Computed values

With r²SCAN+rVV10, we obtain for monoclinic HfO2, space group P21/c, doped with strontium (3.12% of cation sites) and containing 1.56% compensating oxygen vacancies (+2% biaxial strain relative to the polar phase's (111) plane, lowest-energy orientation for this phase, one Hf31SrO63 SQS cell) (remark: not checked against measurements) a computed bandgap energy (counting any defect levels) of 4.19 eV.

Calculations on a fluorine interstitial defect in quartz (SiO2) in P3221, No. 154 (lowest-energy configuration for each charge state) with HSE06 hybrid DFT (remark: the supercell may bias an open shell's anisotropy; not checked against measurements) yield a lowest eigenvalue of the elastic dipole tensor in charge state 0 (positive for lattice expansion) of 2.1 eV, a P2 (q = 0), elastic dipole tensor eigenvalue with P1 ≤ P2 ≤ P3 (positive for expansion) of 4.9 eV and a P1 in the 0 charge state (elastic dipole principal values ordered P1 ≥ P2 ≥ P3, positive for dilatation of the crystal) of 8.9 eV.

Calculations on O-vacancy defect near the interface of an amorphous HfO2 film on amorphous InGaZnO4 (a-InGaZnO4 side of interface 1, d = 6.3 Å) with r2SCAN meta-GGA (remark: one site in one model; shallow levels aren't counted; a nearby site is lower; a lower state of another sort isn't counted; a lower structure may be missing) yield a thermodynamically stable charge state for all Fermi levels in the gap of amorphous InGaZnO4 of 2 e.

With HSE06+rVV10 on r²SCAN+rVV10 geometries, we obtain for Al single atom on defective free-standing 1H-WS2 monolayer with a seven-atom vacancy (1 W + its 6 S neighbours) (adsorption geometry, 74-atom sheet under periodic boundary conditions) a HOMO level, with the atom-side vacuum level as zero of -6.05 eV and a lowest unoccupied eigenvalue aligned to the electrostatic vacuum potential on the atom's side of -5.30 eV.